Computed values

Sr4FeCu2ZnGe4 (P3m1, no. 156) by r2SCAN -> bulk modulus K 55 GPa